Computed values

a-SiO2 slab with 4.1 surface OH per nm², bis(dimethylamino)dimethylsilane adsorbed, A = 1.45 nm² per cell
functional: transition-state theory on optB88-vdW//r2SCAN+rVV10
remark: not checked against measurements; one patch of a glass that a learned potential made; the slab has a lower form
Arrhenius activation energy of molecular desorption at 250 °C: 1.36 eV
log10 of the rate constant for non-dissociative desorption in s⁻¹ at 150 °C: 3.9
log10 of the rate constant for non-dissociative desorption in s⁻¹ at 250 °C: 7.0
log10 of the rate constant for non-dissociative desorption in s⁻¹ at 350 °C: 9.1
log10 of the rate constant for non-dissociative desorption in s⁻¹ at 450 °C: 10.6